Crystal & Functional & Remark & Result \\
\hline
P$\bar{4}$m2 AlInAs$_2$ (100) [zincblende (110)] with a Pbcn Mo$_2$C (010) overlayer & r²SCAN+rVV10 & this method failed a lab check: work of separation & W$_{sep}$ 2.37 J m⁻² \\
F-43m AlSb(100) on F-43m GaSb(100), fit 2 & r²SCAN+rVV10 & - & W$_{sep}$ 1.89 J m⁻²; interface dipole barrier 0.06 eV \\
P3$_2$21 SiO$_2$ (01$\bar{1}$1) with an I4/mcm Mo$_5$Si$_3$ (110) overlayer & r²SCAN+rVV10 & this method failed a lab check: work of separation & W$_{sep}$ 1.55 J m⁻² \\
Pm$\bar{3}$m KTaO$_3$ (110) with an I4$_1$md TaP (001) overlayer & r²SCAN+rVV10 & this method failed a lab check: work of separation & W$_{sep}$ 0.74 J m⁻² \\
Fd$\bar{3}$m ZnAl$_2$S$_4$ (100) with a Fm$\bar{3}$m ZrC (100) overlayer & r²SCAN+rVV10 & this method failed a lab check: work of separation & W$_{sep}$ 0.79 J m⁻² \\
F$\bar{4}$3m NbFeSb (110) with a Fd$\bar{3}$m C (110) overlayer & r²SCAN+rVV10 & - & W$_{sep}$ 4.44 J m⁻²; potential step due to the interface dipole 1.75 eV \\
Pd (111)/TiO$_2$ (100) (rutile structure) interface & r²SCAN+rVV10 & this method failed a lab check: a work of adhesion's change between two substrates & W$_{sep}$ 0.88 J m⁻²; effective work of adhesion min(W$_{sep}$, 2γ_metal) 0.88 J m⁻²; wetting angle θ 122 degrees \\
I$\bar{4}$2d SiO$_2$ (101) with a P6$_3$/mmc Zr$_2$InN (0001) overlayer & r²SCAN+rVV10 & this method failed a lab check: work of separation & W$_{sep}$ 2.43 J m⁻² \\